Crystal & Theory & Remark & Transition-state energy relative to the adsorbed reactant [eV] & Transition-state energy referenced to the vapour-phase reactant [eV] \\
\hline
SiCl3CH3* → CH3* + SiCl3* step on the Si-terminated PtSi(011) surface, indexed with b < a < c & r2SCAN+rVV10//rev-vdW-DF2 & the same calculation in rev-vdW-DF2 missed its lab check & 1.60 & 1.15 \\